Calculated properties

compound  space group  functional  result
La2MgRh5B2  P4/mbm  DFT (r2SCAN)  bare conduction-electron plasma energy E_p 3.96 eV; lowest of the three principal unscreened plasma energies 3.43 eV; lowest plasmon frequency 12.70 eV; fraction of incident sunlight absorbed by an opaque specimen 46 %; visible light transmittance of a 10 nm film 30 %; hyperbolic bandwidth 0.00 eV
IrPd3Pt12  P4/mmm  DFT (r2SCAN)  bare conduction-electron plasma energy E_p 5.21 eV; lowest of the three principal unscreened plasma energies 4.43 eV; −ε′/ε″ (633 nm) 1.2; fraction of incident sunlight absorbed by an opaque specimen 19 %; visible light transmittance of a 10 nm film 17 %; hyperbolic bandwidth 0.00 eV
La4PtAsS2  P2/m  r2SCAN+rVV10  bare conduction-electron plasma energy E_p 2.23 eV; lowest of the three principal unscreened plasma energies 1.72 eV; lowest plasmon frequency 11.63 eV; fraction of incident sunlight absorbed by an opaque specimen 63 %; visible light transmittance of a 10 nm film 62 %; hyperbolic bandwidth 0.00 eV
Hf7Co2As2  Imm2  DFT (r2SCAN)  bare conduction-electron plasma energy E_p 3.03 eV; lowest of the three principal unscreened plasma energies 1.24 eV; lowest plasmon frequency 18.75 eV; fraction of incident sunlight absorbed by an opaque specimen 47 %; visible light transmittance of a 10 nm film 25 %; hyperbolic bandwidth 0.00 eV
SrRhPdAs2  I-4m2  DFT (r2SCAN)  bare conduction-electron plasma energy E_p 4.01 eV; lowest of the three principal unscreened plasma energies 3.82 eV; lowest plasmon frequency 13.31 eV; −ε′/ε″ (633 nm) 0.28; fraction of incident sunlight absorbed by an opaque specimen 46 %; visible light transmittance of a 10 nm film 41 %
Ru2HfIn  P4/mmm  DFT (r2SCAN)  bare conduction-electron plasma energy E_p 4.44 eV; lowest of the three principal unscreened plasma energies 3.71 eV; lowest plasmon frequency 13.16 eV; fraction of incident sunlight absorbed by an opaque specimen 51 %; visible light transmittance of a 10 nm film 23 %; hyperbolic bandwidth 0.00 eV
La15Mg4In  P4/mmm  DFT (r2SCAN)  bare conduction-electron plasma energy E_p 3.64 eV; lowest of the three principal unscreened plasma energies 3.40 eV; lowest plasmon frequency 9.65 eV; −ε′/ε″ (633 nm) 0.77; fraction of incident sunlight absorbed by an opaque specimen 31 %; visible light transmittance of a 10 nm film 23 %
ThAu2Si2  I4/mmm  DFT (r2SCAN)  bare conduction-electron plasma energy E_p 4.26 eV; lowest of the three principal unscreened plasma energies 3.57 eV; lowest plasmon frequency 13.91 eV; fraction of incident sunlight absorbed by an opaque specimen 44 %; visible light transmittance of a 10 nm film 18 %; hyperbolic bandwidth 0.00 eV
Ba3Pt4Sb4  Immm  r2SCAN+rVV10  bare conduction-electron plasma energy E_p 3.17 eV; lowest of the three principal unscreened plasma energies 1.92 eV; lowest plasmon frequency 11.67 eV; −ε′/ε″ (633 nm) 0.24; fraction of incident sunlight absorbed by an opaque specimen 49 %; visible light transmittance of a 10 nm film 41 %
TiTe3  P21/m  r2SCAN+rVV10  bare conduction-electron plasma energy E_p 3.62 eV; lowest of the three principal unscreened plasma energies 0.81 eV; lowest plasmon frequency 17.38 eV; fraction of incident sunlight absorbed by an opaque specimen 51 %; visible light transmittance of a 10 nm film 26 %; hyperbolic bandwidth 0.35 eV
La3PtIn3Ge2  P-62m  DFT (r2SCAN)  bare conduction-electron plasma energy E_p 2.80 eV; lowest of the three principal unscreened plasma energies 2.70 eV; lowest plasmon frequency 13.05 eV; fraction of incident sunlight absorbed by an opaque specimen 46 %; visible light transmittance of a 10 nm film 22 %; hyperbolic bandwidth 0.00 eV
ReCl6  R-3  r2SCAN+rVV10  bare conduction-electron plasma energy E_p 1.24 eV; lowest of the three principal unscreened plasma energies 1.17 eV; lowest plasmon frequency 0.71 eV; energy width of the transparent range above the plasmon 0.43 eV; fraction of incident sunlight absorbed by an opaque specimen 69 %; visible light transmittance of a 10 nm film 42 %
NdMn2Si2  I4/mmm  DFT (r2SCAN)  bare conduction-electron plasma energy E_p 2.44 eV; lowest of the three principal unscreened plasma energies 2.21 eV; lowest plasmon frequency 15.48 eV; fraction of incident sunlight absorbed by an opaque specimen 52 %; visible light transmittance of a 10 nm film 21 %; hyperbolic bandwidth 0.00 eV
Ba2SrIn2Bi4  C2/m  r2SCAN+rVV10  bare conduction-electron plasma energy E_p 2.89 eV; lowest of the three principal unscreened plasma energies 0.77 eV; lowest plasmon frequency 10.83 eV; fraction of incident sunlight absorbed by an opaque specimen 56 %; visible light transmittance of a 10 nm film 29 %; hyperbolic bandwidth 0.35 eV
Ca2RuIrGe2  Ibam  DFT (r2SCAN)  bare conduction-electron plasma energy E_p 2.62 eV; lowest of the three principal unscreened plasma energies 1.71 eV; lowest plasmon frequency 14.61 eV; fraction of incident sunlight absorbed by an opaque specimen 53 %; visible light transmittance of a 10 nm film 32 %; hyperbolic bandwidth 0.00 eV
AgCu3V4O12  Im-3  DFT (r2SCAN)  bare conduction-electron plasma energy E_p 2.16 eV; fraction of incident sunlight absorbed by an opaque specimen 66 %; visible light transmittance of a 10 nm film 50 %; absorptive part ε_2 of the interband dielectric function averaged from 800 to 2500 nm 11